Calculated properties

r²SCAN+rVV10 on rescaled rev-vdW-DF2 geometries gives substitutional Zn on the Ta site 3.7 Å below the N-terminated ε-TaN(101̄1) surface (remark: the same calculation in rev-vdW-DF2 missed its lab check on pure metals) an energy to replace one tantalum atom with zinc using the elemental solids as reservoirs of 3.96 eV.